{"formula": "Al in place of Zr paired with a vacancy of O at the 180° domain wall on (010) in polar orthorhombic (Pca21) ZrO2", "case": "with the tetragonal pattern kept and the polar layers in register, charge +1, defect at (0, 0, 0) and (0.25, -0.25, -0.25) of the non-polar parent's cell, 3-fold O site, one defect per 54 Å² of wall", "xc": "r2SCAN+rVV10", "remark": "not checked against measurements; uncorrected for its images' field, which can attract the wall", "size of its energy difference between the two domains [eV]": 0.166}